Simulation summary

Task: estimate the DFT-r2SCAN result for Ce3AgS6 (Cmc2_1, no. 36).
Answer: largest spin moment within a sphere 0.57 μB, mean spin splitting in the top 1 eV of filled states 0.003 eV, mean spin splitting in the bottom 1 eV of empty states 0.004 eV and best other order less best altermagnet 0.0 meV per magnetic atom

Q: What does DFT-r2SCAN give for MgCuGa (Imma, no. 74)?
A: The plasma frequency is 6.18 eV, the rms Fermi velocity is 9.50 ×10⁵ m/s, the resistivity times mean free path is 13.1 ×10⁻¹⁶ Ω m², the lowest plasma frequency is 5.68 eV, the highest plasma frequency is 6.70 eV and the resistivity times mean free path along best axis is 11.0 ×10⁻¹⁶ Ω m².

Task: estimate the DFT-r2SCAN result for K2NiH6 (Fm-3m, no. 225).
Answer: formation energy -0.28 eV per atom

Task: estimate the DFT-r2SCAN result for Hf4Sn2CN (P-3m1, no. 164).
Answer: permittivity at 633 nm (ε1) 1.3 and permittivity at 633 nm (ε2) 16